According to r²SCAN on HSE06 geometries, Zrᵢ in monoclinic ZrO₂ (P2₁/c) (charge +1, spin 1/2, about C1 symmetry, nucleus: Zr with 7 O at 2.05 to 2.28 Å, 5.32 Å from the atom with the most spin) (remark: hardly checked against measurements for such a metal; much of the isotropic part may be the PAW potential's error; the isotropic part is numerically unsure by about 3 MHz; the orbital term is left out, and may be large; the isotropic part lacks core polarization; in a test radical the isotropic part was over 25% off the all-electron value) has an a_iso(⁹¹Zr) of -5.83 MHz.